DFT results

Formula & Case & Functional & Remark & Share of the assigned vibration in the band [%] \\
\hline
Q³ α-cristobalite SiO₂(101) surface (4.9 SiOH nm⁻²) & band of the Ta-O stretch of OH bonded to Ta (one mode per cell) at the reacting site after the step Ta-O-H* + HfCl4 → Ta-O-HfCl3* + HCl (earlier: TaCl5 binds at O-H and loses Cl as HCl, then H2O replaces the grafted group's Cl with OH, releasing HCl (four times)), 1.6 nm² surface cell & r2SCAN+rVV10 & the product may have lower forms; less sure, as it couples to atoms that were held & 72 \\